First-principles data

compound, symmetry, theory, result
Ba6As3S, "P2_1/c, No. 14", r²SCAN+rVV10, PDOS(EF) of barium 5d orbitals per eV per atom of Ba 0.38; PDOS(EF) of arsenic 4s orbitals per eV per atom of As 0.011; PDOS(EF) of arsenic 4p orbitals per eV per atom of As 0.088; PDOS(EF) of sulfur 3p orbitals per eV per atom of S 0.048
Ca3Pd2Ge3, "Cmcm, No. 63", DFT (r2SCAN), PDOS(EF) of calcium 3d orbitals per eV per atom of Ca 0.41; PDOS(EF) of palladium 4d orbitals per eV per atom of Pd 0.35; PDOS(EF) of germanium 4s orbitals per eV per atom of Ge 0.031; PDOS(EF) of germanium 4p orbitals per eV per atom of Ge 0.79
Sc2Ir5GeB2, P4/mbm, DFT (r2SCAN), PDOS(EF) of scandium 3d orbitals per eV per atom of Sc 0.14; PDOS(EF) of iridium 5d orbitals per eV per atom of Ir 0.28; PDOS(EF) of germanium 4s orbitals per eV per atom of Ge 0.096; PDOS(EF) of germanium 4p orbitals per eV per atom of Ge 0.13; PDOS(EF) of boron 2p orbitals per eV per atom of B 0.069
Rh2AuAl3, "P4/mmm, No. 123", DFT (r2SCAN), PDOS(EF) of rhodium 4d orbitals per eV per atom of Rh 0.37; PDOS(EF) of gold 5d orbitals per eV per atom of Au 0.071; PDOS(EF) of aluminum 3p orbitals per eV per atom of Al 0.17
Tm2Mn3Si5, "P4/mnc, No. 128", DFT (r2SCAN), PDOS(EF) of thulium 5d orbitals per eV per atom of Tm 0.39; PDOS(EF) of manganese 3d orbitals per eV per atom of Mn 0.77; PDOS(EF) of silicon 3p orbitals per eV per atom of Si 0.15
Pd3Ge2, "Cmcm, No. 63", DFT (r2SCAN), PDOS(EF) of palladium 4d orbitals per eV per atom of Pd 0.18; PDOS(EF) of germanium 4s orbitals per eV per atom of Ge 0.077; PDOS(EF) of germanium 4p orbitals per eV per atom of Ge 0.33
La6Pt13In4, Im-3m, DFT (r2SCAN), PDOS(EF) of lanthanum 5d orbitals per eV per atom of La 0.64; PDOS(EF) of lanthanum 4f orbitals per eV per atom of La 0.071; PDOS(EF) of platinum 5d orbitals per eV per atom of Pt 0.17; PDOS(EF) of indium 5s orbitals per eV per atom of In 0.037; PDOS(EF) of indium 5p orbitals per eV per atom of In 0.48
Y4SnAsTe2, "P2/m, No. 10", r²SCAN+rVV10, PDOS(EF) of yttrium 4d orbitals per eV per atom of Y 0.42; PDOS(EF) of tin 5s orbitals per eV per atom of Sn 0.002; PDOS(EF) of tin 5p orbitals per eV per atom of Sn 0.11; PDOS(EF) of arsenic 4s orbitals per eV per atom of As 0.002; PDOS(EF) of arsenic 4p orbitals per eV per atom of As 0.049; PDOS(EF) of tellurium 5s orbitals per eV per atom of Te 0.002
Nb4FeGa, P4/mcc, DFT (r2SCAN), PDOS(EF) of niobium 4d orbitals per eV per atom of Nb 0.87; PDOS(EF) of iron 3d orbitals per eV per atom of Fe 0.99; PDOS(EF) of gallium 4s orbitals per eV per atom of Ga 0.018; PDOS(EF) of gallium 4p orbitals per eV per atom of Ga 0.20
AgCuAs2Se4, "Fmm2, No. 42", r²SCAN+rVV10, PDOS(EF) of silver 4d orbitals per eV per atom of Ag 0.11; PDOS(EF) of copper 3d orbitals per eV per atom of Cu 0.16; PDOS(EF) of arsenic 4s orbitals per eV per atom of As 0.019; PDOS(EF) of arsenic 4p orbitals per eV per atom of As 0.19; PDOS(EF) of selenium 4p orbitals per eV per atom of Se 0.18
TbNi4B, "P6/mmm, No. 191", DFT (r2SCAN), PDOS(EF) of terbium 5d orbitals per eV per atom of Tb 0.28; PDOS(EF) of nickel 3d orbitals per eV per atom of Ni 0.34; PDOS(EF) of boron 2p orbitals per eV per atom of B 0.22
NiPdPtIn, "F-43m, No. 216", DFT (r2SCAN), PDOS(EF) of nickel 3d orbitals per eV per atom of Ni 1.22; PDOS(EF) of palladium 4d orbitals per eV per atom of Pd 0.31; PDOS(EF) of platinum 5d orbitals per eV per atom of Pt 0.37; PDOS(EF) of indium 5s orbitals per eV per atom of In 0.040; PDOS(EF) of indium 5p orbitals per eV per atom of In 0.30
Rh4AgZnGa2, P4/mmm, DFT (r2SCAN), PDOS(EF) of rhodium 4d orbitals per eV per atom of Rh 0.81; PDOS(EF) of silver 4d orbitals per eV per atom of Ag 0.23; PDOS(EF) of zinc 3d orbitals per eV per atom of Zn 0.016; PDOS(EF) of gallium 4s orbitals per eV per atom of Ga 0.036; PDOS(EF) of gallium 4p orbitals per eV per atom of Ga 0.15
Mn3GaC2, "P6_3/mmc, No. 194", DFT (r2SCAN), PDOS(EF) of manganese 3d orbitals per eV per atom of Mn 0.26; PDOS(EF) of gallium 4s orbitals per eV per atom of Ga 0.016; PDOS(EF) of gallium 4p orbitals per eV per atom of Ga 0.13; PDOS(EF) of carbon 2p orbitals per eV per atom of C 0.077
Sc2Ni3Ge, R-3m, DFT (r2SCAN), PDOS(EF) of scandium 3d orbitals per eV per atom of Sc 0.53; PDOS(EF) of nickel 3d orbitals per eV per atom of Ni 0.37; PDOS(EF) of germanium 4s orbitals per eV per atom of Ge 0.034; PDOS(EF) of germanium 4p orbitals per eV per atom of Ge 0.26
Pt2AgB, Cmcm, DFT (r2SCAN), PDOS(EF) of platinum 5d orbitals per eV per atom of Pt 0.17; PDOS(EF) of silver 4d orbitals per eV per atom of Ag 0.050; PDOS(EF) of boron 2p orbitals per eV per atom of B 0.18
Sc2Ru5B2Sb, "P4/mbm, No. 127", DFT (r2SCAN), PDOS(EF) of scandium 3d orbitals per eV per atom of Sc 0.26; PDOS(EF) of ruthenium 4d orbitals per eV per atom of Ru 0.80; PDOS(EF) of boron 2p orbitals per eV per atom of B 0.11; PDOS(EF) of antimony 5s orbitals per eV per atom of Sb 0.009; PDOS(EF) of antimony 5p orbitals per eV per atom of Sb 0.12
MnNi2AgN, "P4/mmm, No. 123", DFT (r2SCAN), PDOS(EF) of manganese 3d orbitals per eV per atom of Mn 0.11; PDOS(EF) of nickel 3d orbitals per eV per atom of Ni 0.57; PDOS(EF) of silver 4d orbitals per eV per atom of Ag 0.024; PDOS(EF) of nitrogen 2p orbitals per eV per atom of N 0.14
MnNiRh4Ga2, "P4/mmm, No. 123", DFT (r2SCAN), PDOS(EF) of manganese 3d orbitals per eV per atom of Mn 0.14; PDOS(EF) of nickel 3d orbitals per eV per atom of Ni 0.82; PDOS(EF) of rhodium 4d orbitals per eV per atom of Rh 0.24; PDOS(EF) of gallium 4s orbitals per eV per atom of Ga 0.014; PDOS(EF) of gallium 4p orbitals per eV per atom of Ga 0.092
Sr4CuIn3, "Pmm2, No. 25", DFT (r2SCAN), PDOS(EF) of strontium 4d orbitals per eV per atom of Sr 0.47; PDOS(EF) of copper 3d orbitals per eV per atom of Cu 0.072; PDOS(EF) of indium 5s orbitals per eV per atom of In 0.021; PDOS(EF) of indium 5p orbitals per eV per atom of In 0.66
Hf4Ni3As8, P-4m2, DFT (r2SCAN), PDOS(EF) of hafnium 5d orbitals per eV per atom of Hf 0.26; PDOS(EF) of nickel 3d orbitals per eV per atom of Ni 0.33; PDOS(EF) of arsenic 4s orbitals per eV per atom of As 0.025; PDOS(EF) of arsenic 4p orbitals per eV per atom of As 0.19
PuRu3B2, "P6/mmm, No. 191", DFT (r2SCAN), PDOS(EF) of plutonium 6d orbitals per eV per atom of Pu 0.29; PDOS(EF) of plutonium 5f orbitals per eV per atom of Pu 2.04; PDOS(EF) of ruthenium 4d orbitals per eV per atom of Ru 0.86; PDOS(EF) of boron 2p orbitals per eV per atom of B 0.13
La6Zn7, "R-3m, No. 166", DFT (r2SCAN), PDOS(EF) of lanthanum 5d orbitals per eV per atom of La 1.26; PDOS(EF) of lanthanum 4f orbitals per eV per atom of La 0.15; PDOS(EF) of zinc 3d orbitals per eV per atom of Zn 0.010
Cu7In3, "P-1, No. 2", DFT (r2SCAN), PDOS(EF) of copper 3d orbitals per eV per atom of Cu 0.074; PDOS(EF) of indium 5s orbitals per eV per atom of In 0.072; PDOS(EF) of indium 5p orbitals per eV per atom of In 0.33
CaAu11In, "C2/m, No. 12", DFT (r2SCAN), PDOS(EF) of calcium 3d orbitals per eV per atom of Ca 0.24; PDOS(EF) of gold 5d orbitals per eV per atom of Au 0.080; PDOS(EF) of indium 5s orbitals per eV per atom of In 0.091; PDOS(EF) of indium 5p orbitals per eV per atom of In 0.47
Pd8AuSi2, "Immm, No. 71", DFT (r2SCAN), PDOS(EF) of palladium 4d orbitals per eV per atom of Pd 0.28; PDOS(EF) of gold 5d orbitals per eV per atom of Au 0.21; PDOS(EF) of silicon 3p orbitals per eV per atom of Si 0.34
Ba2Pt3AgGa4, "P-4m2, No. 115", DFT (r2SCAN), PDOS(EF) of barium 5d orbitals per eV per atom of Ba 0.58; PDOS(EF) of platinum 5d orbitals per eV per atom of Pt 0.30; PDOS(EF) of silver 4d orbitals per eV per atom of Ag 0.070; PDOS(EF) of gallium 4s orbitals per eV per atom of Ga 0.066; PDOS(EF) of gallium 4p orbitals per eV per atom of Ga 0.66
La2Pd4InSn, P-3m1, DFT (r2SCAN), PDOS(EF) of tin 5p orbitals per eV per atom of Sn 0.79
In6Ga2Sn, "C2/m, No. 12", DFT (r2SCAN), PDOS(EF) of indium 5s orbitals per eV per atom of In 0.13; PDOS(EF) of indium 5p orbitals per eV per atom of In 0.31; PDOS(EF) of gallium 4s orbitals per eV per atom of Ga 0.11; PDOS(EF) of gallium 4p orbitals per eV per atom of Ga 0.31; PDOS(EF) of tin 5s orbitals per eV per atom of Sn 0.082; PDOS(EF) of tin 5p orbitals per eV per atom of Sn 0.47
TiNb2Pd, "F-43m, No. 216", DFT (r2SCAN), PDOS(EF) of titanium 3d orbitals per eV per atom of Ti 0.52; PDOS(EF) of niobium 4d orbitals per eV per atom of Nb 0.48; PDOS(EF) of palladium 4d orbitals per eV per atom of Pd 0.31
Lu3Ni8Al, "P6_3/mmc, No. 194", DFT (r2SCAN), PDOS(EF) of lutetium 5d orbitals per eV per atom of Lu 0.45; PDOS(EF) of lutetium 4f orbitals per eV per atom of Lu 0.004; PDOS(EF) of nickel 3d orbitals per eV per atom of Ni 0.69; PDOS(EF) of aluminum 3p orbitals per eV per atom of Al 0.43
LaAu4Al8Ge, "I4/mmm, No. 139", DFT (r2SCAN), PDOS(EF) of lanthanum 5d orbitals per eV per atom of La 0.51; PDOS(EF) of lanthanum 4f orbitals per eV per atom of La 0.10; PDOS(EF) of gold 5d orbitals per eV per atom of Au 0.040; PDOS(EF) of aluminum 3p orbitals per eV per atom of Al 0.22; PDOS(EF) of germanium 4s orbitals per eV per atom of Ge 0.016; PDOS(EF) of germanium 4p orbitals per eV per atom of Ge 0.19